When electrons in La2YInO6 (space group P2_1/c, No. 14) is calculated with HSE06 with spin–orbit coupling, the Seebeck coefficient at 300 K (doping 1e+18 per cm³) is -398 μV/K, the Seebeck coefficient at 300 K (doping 1e+19 per cm³) is -208 μV/K and the Seebeck coefficient at 300 K (doping 1e+20 per cm³) is -62 μV/K.
We ran HSE06 with spin–orbit coupling on holes in Ca2P2Se6 (space group P2_1/c, No. 14) and found that its Seebeck coefficient at 300 K (doping 1e+18 per cm³) is 674 μV/K, its Seebeck coefficient at 300 K (doping 1e+19 per cm³) is 476 μV/K, its Seebeck coefficient at 300 K (doping 1e+20 per cm³) is 282 μV/K and its Seebeck coefficient at 300 K (doping 1e+21 per cm³) is 107 μV/K.
When holes in La6Ge3S14 (space group P3, No. 143) is calculated with HSE06 with spin–orbit coupling, the Seebeck coefficient at 300 K (doping 1e+18 per cm³) is 611 μV/K, the Seebeck coefficient at 300 K (doping 1e+19 per cm³) is 413 μV/K, the Seebeck coefficient at 300 K (doping 1e+20 per cm³) is 214 μV/K and the Seebeck coefficient at 300 K (doping 1e+21 per cm³) is 19 μV/K.
We ran HSE06 with spin–orbit coupling on electrons in AgAlGeO4 (space group I-4, No. 82) and found that its Seebeck coefficient at 300 K (doping 1e+18 per cm³) is -379 μV/K, its Seebeck coefficient at 300 K (doping 1e+19 per cm³) is -191 μV/K and its Seebeck coefficient at 300 K (doping 1e+20 per cm³) is -57 μV/K.
When electrons in beta-dizinc pyrophosphate (space group C2/m, No. 12) is calculated with r²SCAN with spin–orbit coupling, the Seebeck coefficient at 300 K (doping 1e+18 per cm³) is -386 μV/K, the Seebeck coefficient at 300 K (doping 1e+19 per cm³) is -197 μV/K and the Seebeck coefficient at 300 K (doping 1e+20 per cm³) is -60 μV/K.
We ran r²SCAN with spin–orbit coupling on holes in Ca6PtO8 (space group Fm-3m, No. 225) and found that its Seebeck coefficient at 300 K (doping 1e+18 per cm³) is 733 μV/K, its Seebeck coefficient at 300 K (doping 1e+19 per cm³) is 534 μV/K, its Seebeck coefficient at 300 K (doping 1e+20 per cm³) is 337 μV/K and its Seebeck coefficient at 300 K (doping 1e+21 per cm³) is 144 μV/K.
When electrons in Ba2InSbSe5 (space group Cmc2_1, No. 36) is calculated with HSE06 with spin–orbit coupling, the Seebeck coefficient at 300 K (doping 1e+18 per cm³) is -370 μV/K, the Seebeck coefficient at 300 K (doping 1e+19 per cm³) is -207 μV/K, the Seebeck coefficient at 300 K (doping 1e+20 per cm³) is -115 μV/K and the Seebeck coefficient at 300 K (doping 1e+21 per cm³) is -19 μV/K.
When electrons in Ba6SrZr(BO3)6 (space group R-3, No. 148) is calculated with HSE06 with spin–orbit coupling (remark: The electrons are so heavy that they may hop rather than move in bands, which the calculation assumes), the Seebeck coefficient at 300 K (doping 1e+18 per cm³) is -748 μV/K, the Seebeck coefficient at 300 K (doping 1e+19 per cm³) is -550 μV/K, the Seebeck coefficient at 300 K (doping 1e+20 per cm³) is -353 μV/K and the Seebeck coefficient at 300 K (doping 1e+21 per cm³) is -163 μV/K.
We ran r²SCAN with spin–orbit coupling on holes in MgGaAlSe4 (space group I-4, No. 82) and found that its Seebeck coefficient at 300 K (doping 1e+18 per cm³) is 571 μV/K, its Seebeck coefficient at 300 K (doping 1e+19 per cm³) is 376 μV/K, its Seebeck coefficient at 300 K (doping 1e+20 per cm³) is 203 μV/K and its Seebeck coefficient at 300 K (doping 1e+21 per cm³) is 79 μV/K.
When holes in CaGeSe2 (space group Pm, No. 6) is calculated with HSE06 with spin–orbit coupling, the Seebeck coefficient at 300 K (doping 1e+18 per cm³) is 345 μV/K, the Seebeck coefficient at 300 K (doping 1e+19 per cm³) is 175 μV/K, the Seebeck coefficient at 300 K (doping 1e+20 per cm³) is 91 μV/K and the Seebeck coefficient at 300 K (doping 1e+21 per cm³) is 34 μV/K.
When holes in Y3ScO6 (space group R-3, No. 148) is calculated with r²SCAN with spin–orbit coupling (remark: The holes are so heavy that they may hop rather than move in bands, which the calculation assumes), the Seebeck coefficient at 300 K (doping 1e+18 per cm³) is 778 μV/K, the Seebeck coefficient at 300 K (doping 1e+19 per cm³) is 580 μV/K, the Seebeck coefficient at 300 K (doping 1e+20 per cm³) is 382 μV/K and the Seebeck coefficient at 300 K (doping 1e+21 per cm³) is 190 μV/K.
When electrons in NaSCN·2H2O (space group C2/c, No. 15) is calculated with r²SCAN with spin–orbit coupling, the Seebeck coefficient at 300 K (doping 1e+18 per cm³) is -450 μV/K, the Seebeck coefficient at 300 K (doping 1e+19 per cm³) is -257 μV/K, the Seebeck coefficient at 300 K (doping 1e+20 per cm³) is -112 μV/K and the Seebeck coefficient at 300 K (doping 1e+21 per cm³) is -73 μV/K.
We ran r²SCAN with spin–orbit coupling on holes in CaFe2O4-type magnesium aluminium oxide and found that its Seebeck coefficient at 300 K (doping 1e+18 per cm³) is 761 μV/K, its Seebeck coefficient at 300 K (doping 1e+19 per cm³) is 563 μV/K, its Seebeck coefficient at 300 K (doping 1e+20 per cm³) is 366 μV/K and its Seebeck coefficient at 300 K (doping 1e+21 per cm³) is 176 μV/K.
We ran HSE06 with spin–orbit coupling on electrons in Ag2SiS3 (space group Cc, No. 9) and found that its Seebeck coefficient at 300 K (doping 1e+18 per cm³) is -310 μV/K, its Seebeck coefficient at 300 K (doping 1e+19 per cm³) is -134 μV/K and its Seebeck coefficient at 300 K (doping 1e+20 per cm³) is -35 μV/K.
When electrons in Sb2Se2S (space group R3m) is calculated with r²SCAN with spin–orbit coupling (remark: The undoped crystal's own electrons and holes change the coefficient by 10 μV/K or more up to 10¹⁸ per cm³ at 600 K and up to 10¹⁹ at 900 K, and the second set's often at heavier doping and lower temperature too. Those values hang on the gap, and on giving electrons and holes the same relaxation time. r2SCAN usually makes a gap too narrow. HSE06 gives these bands a gap of 0.55 eV), the Seebeck coefficient at 300 K (doping 1e+18 per cm³) is -347 μV/K, the Seebeck coefficient at 300 K (doping 1e+19 per cm³) is -166 μV/K and the Seebeck coefficient at 300 K (doping 1e+20 per cm³) is -60 μV/K.
When holes in Ba2Mg3F10 (space group C2/m, No. 12) is calculated with r²SCAN with spin–orbit coupling (remark: The holes are so heavy that they may hop rather than move in bands, which the calculation assumes), the Seebeck coefficient at 300 K (doping 1e+18 per cm³) is 742 μV/K, the Seebeck coefficient at 300 K (doping 1e+19 per cm³) is 543 μV/K, the Seebeck coefficient at 300 K (doping 1e+20 per cm³) is 345 μV/K and the Seebeck coefficient at 300 K (doping 1e+21 per cm³) is 151 μV/K.
When holes in ordered Sn0.25Ge0.75O2 (space group Immm, No. 71) is calculated with r²SCAN with spin–orbit coupling, the Seebeck coefficient at 300 K (doping 1e+18 per cm³) is 538 μV/K, the Seebeck coefficient at 300 K (doping 1e+19 per cm³) is 341 μV/K, the Seebeck coefficient at 300 K (doping 1e+20 per cm³) is 159 μV/K and the Seebeck coefficient at 300 K (doping 1e+21 per cm³) is 47 μV/K.
We ran r²SCAN with spin–orbit coupling on electrons in ZnSnAsP (space group R3m, No. 160) (remark: The undoped crystal's own electrons and holes change the coefficient by 10 μV/K or more up to 10¹⁸ per cm³ at 600 K and up to 10¹⁹ at 900 K, and the second set's often at heavier doping and lower temperature too. Those values hang on the gap, and on giving electrons and holes the same relaxation time. r2SCAN usually makes a gap too narrow. HSE06 gives these bands a gap of 0.57 eV) and found that its Seebeck coefficient at 300 K (doping 1e+18 per cm³) is -172 μV/K, its Seebeck coefficient at 300 K (doping 1e+19 per cm³) is -101 μV/K and its Seebeck coefficient at 300 K (doping 1e+20 per cm³) is -82 μV/K.
When holes in Sr2CaWO6 (space group P2_1/c, No. 14) is calculated with r²SCAN with spin–orbit coupling (remark: The holes are so heavy that they may hop rather than move in bands, which the calculation assumes), the Seebeck coefficient at 300 K (doping 1e+18 per cm³) is 816 μV/K, the Seebeck coefficient at 300 K (doping 1e+19 per cm³) is 618 μV/K, the Seebeck coefficient at 300 K (doping 1e+20 per cm³) is 420 μV/K and the Seebeck coefficient at 300 K (doping 1e+21 per cm³) is 220 μV/K.
We ran HSE06 with spin–orbit coupling on holes in hexagonal Li3P (space group P63/mmc) and found that its Seebeck coefficient at 300 K (doping 1e+18 per cm³) is 562 μV/K, its Seebeck coefficient at 300 K (doping 1e+19 per cm³) is 366 μV/K, its Seebeck coefficient at 300 K (doping 1e+20 per cm³) is 184 μV/K and its Seebeck coefficient at 300 K (doping 1e+21 per cm³) is 48 μV/K.
When holes in BaSrCaMgSi2O8 (space group P3m1, No. 156) is calculated with r²SCAN with spin–orbit coupling, the Seebeck coefficient at 300 K (doping 1e+18 per cm³) is 782 μV/K, the Seebeck coefficient at 300 K (doping 1e+19 per cm³) is 584 μV/K, the Seebeck coefficient at 300 K (doping 1e+20 per cm³) is 387 μV/K and the Seebeck coefficient at 300 K (doping 1e+21 per cm³) is 193 μV/K.
We ran r²SCAN with spin–orbit coupling on holes in SrMgSn (space group Pnma, No. 62) (remark: The undoped crystal's own electrons and holes change the coefficient by 10 μV/K or more up to 10¹⁹ per cm³ at 300 K, up to 10²⁰ at 600 K and up to 10²⁰ at 900 K, and the second set's often at heavier doping and lower temperature too. Those values, of which some even have their sign reversed, hang on the overlap, and on giving electrons and holes the same relaxation time. r2SCAN can close a real gap. HSE06 gives these bands no gap) and found that its Seebeck coefficient at 300 K (doping 1e+18 per cm³) is -25 μV/K, its Seebeck coefficient at 300 K (doping 1e+19 per cm³) is 14 μV/K, its Seebeck coefficient at 300 K (doping 1e+20 per cm³) is 66 μV/K and its Seebeck coefficient at 300 K (doping 1e+21 per cm³) is 25 μV/K.
We ran r²SCAN with spin–orbit coupling on electrons in BaIn (space group Cmcm, No. 63) (remark: The undoped crystal's own electrons and holes change the coefficient by 10 μV/K or more up to 10²¹ per cm³ at 300 K, up to 10²¹ at 600 K and up to 10²¹ at 900 K, and the second set's often at heavier doping and lower temperature too. Those values, of which some even have their sign reversed, hang on the overlap, and on giving electrons and holes the same relaxation time. r2SCAN can close a real gap. HSE06 gives these bands no gap) and found that its Seebeck coefficient at 300 K (doping 1e+18 per cm³) is 6 μV/K, its Seebeck coefficient at 300 K (doping 1e+19 per cm³) is 6 μV/K, its Seebeck coefficient at 300 K (doping 1e+20 per cm³) is 5 μV/K and its Seebeck coefficient at 300 K (doping 1e+21 per cm³) is -18 μV/K.
When electrons in AlGeP (space group P3m1, No. 156) is calculated with r²SCAN with spin–orbit coupling (remark: The undoped crystal's own electrons and holes change the coefficient by 10 μV/K or more up to 10¹⁸ per cm³ at 900 K, and the second set's often at heavier doping and lower temperature too. Those values hang on the gap, and on giving electrons and holes the same relaxation time. r2SCAN usually makes a gap too narrow. HSE06 gives these bands a gap of 1.20 eV), the Seebeck coefficient at 300 K (doping 1e+18 per cm³) is -521 μV/K, the Seebeck coefficient at 300 K (doping 1e+19 per cm³) is -324 μV/K, the Seebeck coefficient at 300 K (doping 1e+20 per cm³) is -146 μV/K and the Seebeck coefficient at 300 K (doping 1e+21 per cm³) is -45 μV/K.
We ran HSE06 with spin–orbit coupling on holes in Ba3SrTa2O9 (space group P-3m1, No. 164) and found that its Seebeck coefficient at 300 K (doping 1e+18 per cm³) is 764 μV/K, its Seebeck coefficient at 300 K (doping 1e+19 per cm³) is 566 μV/K, its Seebeck coefficient at 300 K (doping 1e+20 per cm³) is 368 μV/K and its Seebeck coefficient at 300 K (doping 1e+21 per cm³) is 176 μV/K.
We ran HSE06 with spin–orbit coupling on electrons in LaAl3(BO3)4 (space group R32, No. 155) and found that its Seebeck coefficient at 300 K (doping 1e+18 per cm³) is -625 μV/K, its Seebeck coefficient at 300 K (doping 1e+19 per cm³) is -428 μV/K, its Seebeck coefficient at 300 K (doping 1e+20 per cm³) is -235 μV/K and its Seebeck coefficient at 300 K (doping 1e+21 per cm³) is -83 μV/K.
When electrons in SrSiN2 (space group P21/c) is calculated with r²SCAN with spin–orbit coupling, the Seebeck coefficient at 300 K (doping 1e+18 per cm³) is -395 μV/K, the Seebeck coefficient at 300 K (doping 1e+19 per cm³) is -207 μV/K, the Seebeck coefficient at 300 K (doping 1e+20 per cm³) is -89 μV/K and the Seebeck coefficient at 300 K (doping 1e+21 per cm³) is -54 μV/K.
When holes in Ba3Sc2O5S (space group P4/mmm, No. 123) is calculated with HSE06 with spin–orbit coupling, the Seebeck coefficient at 300 K (doping 1e+18 per cm³) is 568 μV/K, the Seebeck coefficient at 300 K (doping 1e+19 per cm³) is 371 μV/K, the Seebeck coefficient at 300 K (doping 1e+20 per cm³) is 186 μV/K and the Seebeck coefficient at 300 K (doping 1e+21 per cm³) is 76 μV/K.
We ran HSE06 with spin–orbit coupling on electrons in zinc-blende CdTe (space group F-43m) and found that its Seebeck coefficient at 300 K (doping 1e+18 per cm³) is -203 μV/K and its Seebeck coefficient at 300 K (doping 1e+19 per cm³) is -66 μV/K.
We ran HSE06 with spin–orbit coupling on electrons in wurtzite-stannite Cu2CdSiS4 and found that its Seebeck coefficient at 300 K (doping 1e+18 per cm³) is -311 μV/K, its Seebeck coefficient at 300 K (doping 1e+19 per cm³) is -135 μV/K and its Seebeck coefficient at 300 K (doping 1e+20 per cm³) is -37 μV/K.
When holes in Sc2Pt3Si2 (space group Pbam, No. 55) is calculated with r²SCAN with spin–orbit coupling (remark: The undoped crystal's own electrons and holes change the coefficient by 10 μV/K or more up to 10²¹ per cm³ at 300 K, up to 10²¹ at 600 K and up to 10²¹ at 900 K, and the second set's often at heavier doping and lower temperature too. Those values hang on the overlap, and on giving electrons and holes the same relaxation time. HSE06 gives these bands no gap), the Seebeck coefficient at 300 K (doping 1e+18 per cm³) is 10 μV/K, the Seebeck coefficient at 300 K (doping 1e+19 per cm³) is 10 μV/K, the Seebeck coefficient at 300 K (doping 1e+20 per cm³) is 10 μV/K and the Seebeck coefficient at 300 K (doping 1e+21 per cm³) is 7 μV/K.
We ran HSE06 with spin–orbit coupling on holes in indium(II) sulfide (InS) (space group R-3m, No. 166) and found that its Seebeck coefficient at 300 K (doping 1e+18 per cm³) is 469 μV/K, its Seebeck coefficient at 300 K (doping 1e+19 per cm³) is 274 μV/K, its Seebeck coefficient at 300 K (doping 1e+20 per cm³) is 105 μV/K and its Seebeck coefficient at 300 K (doping 1e+21 per cm³) is 24 μV/K.